DFT results

Q: What does DFT-r2SCAN give for the (110) surface of 3C-SiC (space group F-43m) (7.7 Å film, hydrogen-capped)?
A: The distance between the slab's top and bottom atomic planes, not counting H is 6.127 angstrom and the minimum pair distance r_min (H atoms omitted) is 1.864 angstrom.